Crystal  Case  Theory  Remark  Average bond length of 3-fold cation-coordinated OH at the termination with the lower vacuum level [angstrom]  Average Bader charge of OH bridging 3 cations on the termination with the lower vacuum level [e]  Average bond length of 1-fold cation-coordinated H<sub>2</sub>O at the termination with the lower vacuum level [angstrom]  avg. Bader charge of 1-fold cation-coordinated H<sub>2</sub>O on the slab face with lower E<sub>vac</sub> [e]
a free-standing (100) film of 8 cation layers cut from tetragonal (P42/nmc) ZrO2  indexed on a 3.6 × 3.6 × 5.2 Å cell, with 3 HF taken up on each face per 37 Å² cell  r2SCAN+rVV10  not checked against measurements; it may have no barrier to the lower form; sensitive to the arrangement of H; only metastable  2.28  -0.68  2.21  0.05